Compound  Functional  Remark  log10 of the upper-bound first-order rate constant (s⁻¹) in the high-pressure limit at 200 °C  log10 of the upper-bound first-order rate constant (s⁻¹) in the high-pressure limit at 300 °C  log10 of the upper-bound first-order rate constant (s⁻¹) in the high-pressure limit at 400 °C
gas-phase reaction SnCl3Br → SnCl3 + Br  a collision-limit estimate on PBE0-D3(BJ)  not checked against measurements  -15.0  -9.4  -5.5
the gas-phase reaction Ir(CO)3(NO) → Ir(CO)3 + NO  a collision-limit estimate on PBE0-D3(BJ)  not checked against measurements  -1.1  2.5  5.0
gas-phase reaction SbCl2(OMe) → SbCl2 + OMe  a collision-limit estimate on r2SCAN-D4//PBE0-D3(BJ)  not checked against measurements  -12.8  -7.3  -3.5
gas-phase reaction Be(OH)2 → Be(OH) + OH  a collision-limit estimate on PBE0-D3(BJ)  not checked against measurements  -43.7  -33.0  -25.6